formula, space group, case, method, remark, formation energy [eV/atom]
CeFeSi, P4/nmm, -, r2SCAN+rVV10, doubtful: it includes the strain energy of another functional's geometry, -0.46
Zr2RhGa, Pmmm, -, GGA-PBEsol, -, -0.63
tetragonal O5SnW, I4mm, -, RPBE, doubtful: it includes the strain energy of another functional's geometry, -1.55
monoclinic Cr2LiNaO4, P2, -, PBE+U, -, -2.31
tetragonal CGeSi2, P-4m2, -, DFT-LDA, -, 0.30
tetragonal AsNi2SbZn2, P4mm, -, GGA-PBE, doubtful: it includes the strain energy of another functional's geometry, -0.09
trigonal Al6AsN3P2, P3m1, -, MACE-MPA-0 (machine-learned potential), -, -0.75
SnP, I4mm, -, PBE+D3, doubtful: it includes the strain energy of another functional's geometry, -0.05
rhombohedral SbScSe2Te, R3m, -, optB88-vdW, -, -0.86
Mn5S4Se, R3m, -, GGA-PBE, -, -0.55
hexagonal PRuSc, P-62m, -, PET-OMat-S (machine-learned potential), -, -1.18
monoclinic MgO3Zn2, Cm, "Cm configuration, 50% heteroatomic pairs", DFT-LDA, -, -2.11
Sn4S5Se3, Pm, Pm order with 50% unlike pairs, PBE+D3(BJ), -, -0.46
Pb5C4Ge, Imm2, -, PET-MAD-S 1.6 (machine-learned potential), -, 1.25
orthorhombic CrGa4, Immm, -, GGA-PBEsol, not the ground state, 0.14
tetragonal NbO8Sc2Ta, I-4, -, GGA-PBEsol, -, -3.17
cubic CuLa2O6Ti, Fm-3m, -, MACE-MPA-0 (machine-learned potential), -, -2.82
monoclinic GaInSb3Y, C2/m, -, optB88-vdW, doubtful: it includes the strain energy of another functional's geometry, -0.24
HfZrTi2O8, C222, -, r²SCAN, doubtful: it includes the strain energy of another functional's geometry, -3.56
tetragonal InLiO, P4/mmm, -, MS2, doubtful: it includes the strain energy of another functional's geometry, -1.21
monoclinic O6Pb2SnZr, Cm, -, vdW-DF2, -, -2.16
Mg2CaHgTe4, R3m, -, SevenNet-l3i5 (machine-learned potential), -, -0.77
Ag9InSb2, P-6m2, -, PET-OMAD-S (machine-learned potential), -, 0.12
tetragonal BiSn, I-4m2, -, r²SCAN, -, 0.12
TiPdNi2Si8, Cmmm, -, BLYP, doubtful: it includes the strain energy of another functional's geometry, 0.00
orthorhombic AsGa2InSb2, Imm2, -, PET-MAD-S 1.6 (machine-learned potential), -, -0.27
Na2CdGe, F-43m, -, DFT-LDA, -, -0.16
rhombohedral Hg2STe, R-3m, -, GGA-PBEsol, doubtful: it includes the strain energy of another functional's geometry, -0.01
orthorhombic CrMnSe2, Imm2, -, DFT-LDA, doubtful: it includes the strain energy of another functional's geometry, -0.02
La2FeAlO6, P4/mmm, -, GGA-PBEsol, -, -2.96
orthorhombic Cu8EuPb3Sr2, Pnnm, -, PBE+U, -, -0.07
monoclinic CoNiRu2Si8, C2/m, -, DFT-LDA, doubtful: it includes the strain energy of another functional's geometry, -0.44